{"compound": "MgPd8", "space_group": "I4/mmm", "system": "(100) surface, 8.2 Å film", "method": "DFT (r2SCAN)", "WF [eV]": 4.59}
{"compound": "cubic CuCo4Se8(001) surface", "space_group": "F-43m", "system": "thickness t = 4.9 Å", "method": "DFT (PBEsol)", "WF [eV]": 4.92}
{"compound": "BaPtSi3", "space_group": "I4mm", "system": "(100) surface, 11.0 Å film", "method": "DFT-LDA", "WF [eV]": 3.76}
{"compound": "AgBaSi", "system": "(11-20) surface slab, ~11 Å thick, indexed on the ordered crystal's axes", "method": "hybrid DFT (HSE06)", "WF [eV]": 3.18}
{"compound": "orthorhombic PdHfSi(001) surface", "space_group": "Pnma", "system": "thickness t = 7.5 Å", "method": "hybrid DFT (HSE06)", "WF [eV]": 3.89}
{"compound": "ε-Cu3Sn", "space_group": "Pmmn", "system": "(001) surface, 9.6 Å film", "method": "DFT (r2SCAN)", "WF [eV]": 4.43}
{"compound": "tetragonal AuMgBa(101) surface", "space_group": "P4/nmm", "system": "thickness t = 4.0 Å", "method": "DFT (r2SCAN)", "WF [eV]": 3.05}
{"compound": "rhombohedral Sn2Pd4ScMg(11-20) surface", "space_group": "R-3m", "system": "thickness t = 6.8 Å", "method": "DFT (PBEsol)", "WF [eV]": 4.29}
{"compound": "Ba3Pd7In2", "system": "(100) film, about 14 Å thick (on the ordered crystal's own axes), with Ga for the outermost In", "method": "DFT (PBEsol)", "remark": "doubtful: a label or description may not fit the structure that was computed", "WF [eV]": 3.40}
{"compound": "tetragonal ScYSb(100) surface", "space_group": "P4/nmm", "system": "thickness t = 8.6 Å", "method": "DFT (PBEsol)", "WF [eV]": 3.51}
{"compound": "hexagonal GaRuU(10-10) surface", "space_group": "P-62m", "system": "thickness t = 5.8 Å", "method": "DFT (r2SCAN)", "WF [eV]": 3.10}
{"compound": "orthorhombic Ni2PtFe3(100) surface", "space_group": "Pmma", "system": "thickness t = 5.5 Å", "method": "BEEF-vdW", "WF [eV]": 5.00}